Simulation summary

CuAlTe2 (I-42d) / r2SCAN+rVV10 with the gap of HSE06, with independent particles / extinction coefficient k of the film at 193 nm 2.65 / real part of the film's complex refractive index at 193 nm 2.18
ZnSnAsP (I2₁2₁2₁) / perturbation theory (r2SCAN) / electronic dielectric constant supplied to AMSET 11.9
BaHgIn (Imm2) / Meep, on r2SCAN / extinction ratio of the wire-grid polariser at a wavelength of 365 nm 25.4 dB / 365 nm transmittance as a wire-grid polarizer 68 %
(211) Nb₂MoB₂ surface (P4/mbm) / r²SCAN / workfunction 4.07 eV